Simulation summary

wz-ZnO:Na,Y with 16.7% Na and 16.7% Y as percentages of all cation sites (relaxed lattice parameters and positions (zero stress), one Zn<sub>32</sub>Na<sub>8</sub>Y<sub>8</sub>O<sub>48</sub> SQS, no configurational averaging) was studied in r2SCAN+rVV10 (remark: this method missed its lab check), where its optical permittivity perpendicular to c equals 3.92 and its optical permittivity along c equals 3.96.